[optB88-vdW//rev-vdW-DF2] Mo(321): cyclo[CCCHCHCHCH]* → cyclo[CCCCHCHCH]* + H* (remark: the same calculation in rev-vdW-DF2 missed its lab check): forward activation barrier from the adsorbed reactant = 0.99 eV
[r²SCAN+rVV10//rev-vdW-DF2] loss of one H atom from adsorbed SiH2Cl to the Ru(0001) surface, leaving SiHCl* and H* (remark: the same calculation in rev-vdW-DF2 missed its lab check): forward activation barrier from the adsorbed reactant = 0.26 eV